Simulation summary

At the HSE06+SOC level, Al_Si at the a-Ti0.50(Si,Ge)0.50/Si0.5Ge0.5 contact (sample 14, plane 4, site 1, neighbours: 2 Ge, 2 Si) shows a segregation energy relative to the bulk of -0.4 eV and a shift in the Schottky barrier for electrons of 0.748 eV. At the r²SCAN (VASP, on a learned potential's structure, cutoff ev: 450, mesh ang: 45, semicore: True) level, a Σ9(114) grain boundary in Mo shows a grain boundary energy per unit area of 2.133 J/m^2. At the HSE06 (CP2K, on relaxed structures, arrangements: 3) level, As migration along Si³⁺–O–Si³⁺ at a rough Si(001)/SiO2 interface (across site 21, Si–O–Si angle 146°) shows a formation energy with respect to the atom in crystalline silicon of 4.18 eV. According to r²SCAN (VASP, on a learned potential's structure, repeats: 2x2x1), Si hopping along O-Si⁴⁺-O at a Si(001)/SiO2 interface, model A (around 1: Si-O-Si 118° and 132°) has a formation energy with respect to the atom in crystalline silicon of 4.79 eV. According to the mean of r²SCAN and BEEF-vdW, the O/Ru(0001) system at an applied strain of +3% has an O chemisorption energy at 1/4 ML of -3.06 eV, a differential adsorption energy of oxygen on going from 1/4 to 1/2 monolayer of -2.33 eV, an energy of adsorption of additional oxygen from 1/2 up to 1 monolayer coverage of -1.87 eV, a work function change at 1/4 ML of 0.25 eV, an O–surface stretching frequency at 1/4 ML of 454 cm-1 and an energy change ΔE for reversing the order of the top two layers beneath an oxygen adlayer of 0.00 eV atom⁻¹. At the r²SCAN (our DFT code, free layers: 2, k points: 12, layers: 4) level, chemisorbed O on 1 ML Ti/Tc(0001) strained by +4% shows an O chemisorption energy at 1/4 ML of -6.89 eV. According to r²SCAN (VASP, relaxed, arrangements: 3, test path: True), O hopping along NH(for O)-Ge(for Si⁴⁺)-CH2(for O) in amorphous SiO2, model B (around 1: Si-O-Si 117° and 130°) at -2.1% strain has an energy barrier for the hop of 2.41 eV. According to the mean of r²SCAN and BEEF-vdW, chemisorbed O on 1 ML Ni/Cu(111) strained by -1% has an O chemisorption energy at 1/4 ML of -2.58 eV, a work function change at 1/4 ML of 0.74 eV and an energy change ΔE for reversing the order of the top two layers beneath an oxygen adlayer of 0.34 eV atom⁻¹.